At the HSE06 on r2SCAN geometries level, an O atom (bonded to 1 In, 1 Ga and 1 Zn at 1.84 to 2.09 Å) (the higher in coupling of 2 such) in low-density amorphous InGaZnO4 (4.75 g/cm³) (pristine, quenched model 2) (remark: such values missed their lab check; a learned potential made the glass) shows a C_Q (e²qQ/h) of ¹⁷O of 4.66 MHz.